DFT results

When Cs₂TiF₆ (cesium hexafluorotitanate(IV)) in P3̄m1 is calculated with revPBE0+SOC, the calculated energy gap is 8.03 eV.

We ran DFT-r2SCAN on Sc8In in I4/mmm and found that its calculated energy gap is 0.00 eV.

We ran revM11 on SrClI in P4/nmm and found that its calculated energy gap is 9.67 eV.

We ran DFT-PBEsol on Al₅N₄Sb in I4̄m2 and found that its calculated energy gap is 0.00 eV.